Computed values

r²SCAN gives Cs4Sb2O5 [Cm, #8] a calculated band-gap energy of 3.13 eV. HSE gives MgHgZn6S4Te4 [Pm, #6] a calculated band-gap energy of 0.69 eV. GGA-PBEsol predicts that the (100) surface of BaGaAlTe4 [P4/nbm] (4.2 Å film) has a calculated band-gap energy of 1.83 eV. GGA-PBEsol predicts that a (0001) slab of Mg4Cu2Zn [R-3m, #166] (14.1 Å film) has a calculated band-gap energy of 0.00 eV.